Simulation summary

When AlSb (phase not stated) is measured, the ionisation energy is 5.22 eV (photothreshold). r2SCAN+rVV10 predicts that a (1 0 0)-oriented aluminium antimonide surface (space group Pa-3, #205) has an ionization potential (IP) of 4.97 eV.
HSE06 predicts that ZnSb2 (space group C2/c) has a calculated smallest valence-to-conduction band separation at the same k-point of 0.35 eV.